DFT results

Calculations on MgLa4Ga (space group P4/mmm) with PET-MAD-S 1.6 (machine-learned potential) yield a bulk modulus of 29 GPa.
Calculations on RhSn2 (space group Fm-3m) with GGA-PBEsol yield a bulk modulus of 116 GPa.
Calculations on CaIr2Al3 (space group P4/mmm) with HSE yield a bulk modulus of 128 GPa.
Calculations on SiO2 (space group C2221) with r²SCAN yield a bulk modulus of 20 GPa. Experimentally, SiO2 (amorphous, fused quartz) has a bulk modulus of 36.4 GPa (ultrasonic).
With LDA, we obtain for Ta2NbPt (space group Fm-3m) a bulk modulus of 246 GPa.
With MACE-MPA-0 (machine-learned potential), we obtain for La2Ni3Ge (space group P-6m2) a bulk modulus of 81 GPa.
Calculations on Cd4HgZnSe6 (space group P3m1) with Stillinger-Weber (force field) yield a bulk modulus of 55 GPa.
With GGA-PBEsol, we obtain for HgZn3S3Se (space group P3m1) a bulk modulus of 69 GPa.